Computed values

r2SCAN with HSE06 band edges gives a $\mathrm{H_{i}}$ center in orthorhombic Sr$_2$BN$_2$F (space group Pnma, No. 62) (in the growth that favours it most) a midgap formation energy of 1.23 eV.

r2SCAN+rVV10 with HSE06 band edges predicts that a $\mathrm{Te_{I}}$ center in monoclinic BiTeI (space group P2$_1$/m, No. 11) (in equilibrium with the phases into which the crystal would decompose) (remark: further charges may be stable) has a midgap formation energy of 0.33 eV.

r2SCAN with HSE06 band edges gives a $\mathrm{S_{P}}$ center in monoclinic YP$_5$ (space group P2$_1$/m, No. 11) (site 4f at 0.29 0.53 0.4, in the growth that favours it most) (remark: further charges may be stable) a midgap formation energy of 1.13 eV.

r2SCAN with HSE06 band edges gives a $\mathrm{F_{O}}$ center in monoclinic PdSeO$_4$ (space group C2/c, No. 15) (site 8f at 0.18 0.08 0.78, in equilibrium with the phases into which the crystal would decompose) (remark: further charges may be stable) a midgap formation energy of 0.79 eV.

r2SCAN with HSE06 band edges gives a $\mathrm{V_{N}}$ center in orthorhombic Si$_2$CN$_4$ (space group Aea2, No. 41) (site 8b at 0.03 0.09 0.06, in equilibrium with the phases into which the crystal would decompose) (remark: further charges may be stable) a midgap formation energy of 3.75 eV.

r2SCAN with HSE06 band edges gives a $\mathrm{Sn_{Bi}}$ center in tetragonal scheelite VBiO$_4$ (in the growth that favours it most) a midgap formation energy of 0.96 eV.

r2SCAN+rVV10 with HSE06 band edges predicts that a $\mathrm{V_{Ba}}$ center in rhombohedral Al$_3$Ba$_3$As$_5$ (space group R-3c, No. 167) (site 12c at 0 0 0.1, in the growth that favours it most) has a midgap formation energy of 0.52 eV.

r2SCAN with HSE06 band edges gives a $\mathrm{N_{O}}$ center in orthorhombic perovskite CoYO$_3$ (site 8d at 0.2 0.55 0.69, in equilibrium with the phases into which the crystal would decompose) a midgap formation energy of 3.94 eV.

r2SCAN with HSE06 band edges gives a $\mathrm{Sm_{Bi}}$ center in hexagonal Bi$_2$Si$_3$O$_9$ (space group P6$_3$/m, No. 176) (in the growth that favours it most) a midgap formation energy of 0.48 eV.

r2SCAN+rVV10 with HSE06 band edges predicts that a $\mathrm{V_{Hg}}$ center in orthorhombic ordered Hg$_{0.25}$Cd$_{0.75}$Se (space group Pmn2$_1$, No. 31) (in the growth that favours it most) (remark: further charges may be stable) has a midgap formation energy of 1.73 eV.

r2SCAN with HSE06 band edges gives Zr on Y's site in cubic Y2O3 (space group Ia-3) (site 8a at 0 0 0, in the growth that favours it most) (remark: further charges may be stable) a midgap formation energy of -1.36 eV.

r2SCAN with HSE06 band edges predicts that a $\mathrm{N_{Sn}}$ center in tetragonal Sn$_2$Ba$_3$ (space group P4$_3$2$_1$2, No. 96) (in the growth that favours it most) has a midgap formation energy of 2.21 eV.

r2SCAN with HSE06 band edges gives a $\mathrm{V_{Li}}$ center in orthorhombic MgLi$_2$Br$_4$ (space group Cmmm, No. 65) (in the growth that favours it most) (remark: further charges may be stable) a midgap formation energy of -0.07 eV.

r2SCAN with HSE06 band edges gives a $\mathrm{Sr_{Ag}}$ center in tetragonal Al$_3$AgAs$_2$Se$_2$ (space group P-4m2, No. 115) (in the growth that favours it most) a midgap formation energy of 1.82 eV.

r2SCAN with HSE06 band edges predicts that a $\mathrm{V_{Ti}}$ center in cubic SnTiBa$_2$O$_6$ (space group Fm-3m, No. 225) (in the growth that favours it most) has a midgap formation energy of 3.30 eV.

r2SCAN with HSE06 band edges gives a $\mathrm{Va_{Zn}}$ center in brannerite-type V$_2$ZnO$_6$ (in the growth that favours it most) a midgap formation energy of 2.15 eV.